First-principles data

We ran r2SCAN on Na3Sr2CaIn3O9 in C2 and found that its net spin moment is 0.00 Bohr magnetons per atom. When monoclinic Ba2CaB2N4 in P21/c is calculated with r2SCAN+rVV10, the density ρ is 4.31 g/cc, the formation energy ΔEcp relative to the most competing phases is 0 meV/atom and the cohesive energy of the solid is 5.59 eV per atom. We ran r2SCAN on monoclinic CsNi2B2 in C2/m and found that its surface energy γ of the lowest-energy face in its most stable termination is 0.26 J m-2 and its electron work function for the energetically most favorable surface orientation and termination is 1.66 eV. When tetragonal La2UO3Te2 in P4/nmm is calculated with r2SCAN, the mean atomic volume is 21.7 Å3/atom. When trigonal CuTi4Te8 in P3m1 is calculated with r2SCAN (remark: the magnetic order is undecided), the net spin moment is 0.00 Bohr magnetons per atom. When the (101) surface of Sr3ZnTe4 in P-421c is calculated with r2SCAN, the surface energy per unit area is 0.40 J m-2. We ran PBEsol on the (110) surface of tetragonal Pt2GaO6 in P42/mnm and found that its surface energy per unit area is 1.35 J m-2. We ran r2SCAN+rVV10 on orthorhombic BaHgS2 in Pmc21 and found that its incompressibility is 42 GPa. When the (010) surface of orthorhombic CaGe2S5 in Cmce is calculated with r2SCAN, the surface energy per unit area is 0.20 J m-2. When YPb2Ge in Cmcm is calculated with LDA, the incompressibility is 62 GPa. When triclinic Li2Ca6YMg2Co4MnSi8O32 in P1 is calculated with HSE06, the calculated band gap is 1.32 eV. When tetragonal Ti4TaN5 in I4/m is calculated with r2SCAN, the mean atomic volume is 9.7 Å3/atom. When the (110) surface of tetragonal YAu2 in I4/mmm (slab: large) is calculated with r2SCAN, the hydrogen adsorption energy calculated with the r²SCAN functional is -0.13 eV, the sulfur adsorption energy calculated with the r²SCAN functional is -1.57 eV and the E_ads(H) − E_ads(S) (r2SCAN) is 1.45 eV. When triclinic VMo3O8 in P1 is calculated with r2SCAN, the mean atomic volume is 10.8 Å3/atom. We ran LDA on h-BN-type zinc(II) oxide in P63/mmc and found that its incompressibility is 166 GPa. As measured, ZnO (hexagonal, P63mc) has a bulk modulus of 143.5 GPa (single crystal, 293 K, Reuss value from single-crystal elastic constants). When triclinic ordered Cs0.5K1.5SnCl4 in P1 is calculated with r2SCAN+rVV10, the self-trapping energy of the hole polaron is 1.40 eV and the self-trapped hole (STH) level above Ev is 2.90 eV.